Cu2ZnSnS4 in I-4; r2SCAN+rVV10; shear modulus 32 GPa; Young's modulus 84 GPa
(113) La₂AgIn₈ surface in No. 123; r2SCAN meta-GGA; surface energy 0.7 J/m2
Zr2Be3Si in Fmmm, (100) surface; r2SCAN meta-GGA; surface energy 2.3 J/m2
Ca2Cu2HfS5 in C2/m; r2SCAN meta-GGA; volume 19 Å³/atom
zircon-type holmium orthovanadate; r2SCAN+rVV10; depth of the self-trapped hole's level 0.82 eV; hole self-trapping energy 0.286 eV
Mg2SbN3 in C2/m, no spin; r2SCAN meta-GGA; density 5.49 g/cm³; cohesive energy 3.92 eV/atom
Ra₄SrHf₅O₁₅ in No. 166; r2SCAN meta-GGA; net moment 0.0 μB/atom
LuGaO₃ in No. 185, ion: Cu, by: interstitial, directions: 1; a search for hops corrected in HSE06 (with a learned potential, which alone relaxed some or all structures); migration barrier for interstitial Cu along the easiest path, by HSE06 0.476 eV
Pb₁₅HgO₁₆ in No. 8; HSE06+D3; calculated band gap with spin-orbit coupling 2.59 eV; density 10.01 g/cm³; energy above competing phases 38 meV/atom
m-zirconia, Sb_Zr; the study of a defect (r2SCAN, against HSE06's band edges); defect's formation energy in mid-gap, under the growth that favours it 0.45 eV
NaTiTaSi₂O₈(SO₄) in No. 9; r2SCAN meta-GGA; shear modulus 52 GPa; Young's modulus 132 GPa
NaSrSnNbO6 in P21; r2SCAN+rVV10; volume 12 Å³/atom
ordered Ge₀.₅Si₀.₅O₂ in No. 152, Siᵢ; the study of a defect (r2SCAN, against HSE06's band edges); defect's formation energy in mid-gap, under the growth that favours it 4.07 eV; interstitial's formation energy in mid-gap, from its element 0.46 eV
Co16Ru47Ge in Cm; r2SCAN meta-GGA; bulk modulus 284 GPa
columbite-type tin dioxide, Pd_Sn; the study of a defect (r2SCAN, against HSE06's band edges); defect's formation energy in mid-gap, under the growth that favours it 1.30 eV
CdIn₄As₄Se in No. 160; HSE06 hybrid DFT; complexity factor of the holes in HSE06 1.6; hole mass in HSE06, in the lightest direction 0.20 mₑ; hole mass in HSE06, in the heaviest direction 7.76 mₑ; least vertical distance from the holes' band to the next, near its edge, in HSE06 0.13 eV; assured complexity factor of the holes in HSE06 1.6; assured density-of-states mass of the holes in HSE06 0.41 mₑ
Ca₁₂Bi₇AlGe₁₂O₄₈ in No. 148; r2SCANh; energy of formation -2.3 eV/atom
Ti₃Cu₄Al₂ in No. 63; r2SCAN meta-GGA; shear modulus 79 GPa; Young's modulus 198 GPa
Tl5Ag4Te4 in I4/m; r2SCAN meta-GGA; energy of formation -0.2 eV/atom
zinc orthovanadate (Zn₃V₂O₈) in No. 64; derived from HSE06, and from the study of self-trapping (r2SCAN, with the carrier's self-interaction removed), with any spin-orbit correction; calculated band gap, with any spin-orbit shift, less the depth of the self-trapped hole's level 3.78 eV
Pb23Sn8NbTe32 in Cm; r2SCAN+rVV10; shear modulus 23 GPa; Young's modulus 57 GPa
Sc₆Se₅S in No. 12; the RPA on the volume (on r2SCAN's orbitals); volume by the RPA 19.95 Å³ per atom
RbTaB₂O₆ in No. 31; HSE06+D3; net moment 0.0 μB/atom
(0001) hexagonal pentatitanium trisilicide surface, another cut; r2SCAN meta-GGA; work function 3.2 eV; vs measured: Ti5Si3 (P63/mcm): work function 3.71 eV
Cd₃BeS₄ in No. 121; DD-RSH-CAM with spin-orbit coupling; calculated band gap 3.2 eV
SrLa₂Se₄ in No. 122; the study of doping limits (r2SCAN, against HSE06's band edges); n-type doping limit below the conduction-band bottom 0.10 eV; p-type doping limit above the valence-band top 1.15 eV; lower doping limit 0.10 eV
ullmannite-type BiIrSe; HSE06+D3; energy of formation -0.5 eV/atom
Sc4AlN3 in P63/mmc; r2SCAN, quasi-harmonic to first order; mean linear thermal expansion at 300 K by r2SCAN 8.4 10⁻⁶/K; mean linear thermal expansion from 300 to 1000 K by r2SCAN 9.7 10⁻⁶/K; mean Grüneisen parameter at 300 K by r2SCAN 1.50; thermal pressure coefficient at 300 K by r2SCAN 3.60 MPa/K
(105) HfTa₄Mo₅ surface in No. 123; r2SCAN meta-GGA; surface energy 2.7 J/m2
LiPd₇As₂ in No. 139; r2SCAN meta-GGA; calculated band gap 0.0 eV
(100) rock-salt tantalum carbide surface in No. 225, sites: 1; RPA, on RPBE's structures; adsorption energy of F in the RPA -1.38 eV
Al2SbP in I-42d; r2SCAN meta-GGA; volume 24 Å³/atom